Computed values

Compound	System	Theory	Remark	Segregation energy from a substitutional site in bulk Mo (negative if bound) [eV]
aluminum at the Σ5 (310)[001] symmetric tilt grain boundary in bcc molybdenum	Mo substitutional site, 2.1 Å off the boundary plane, 1 solute/0.78 nm²	r2SCAN meta-GGA	this method missed its lab check	0.04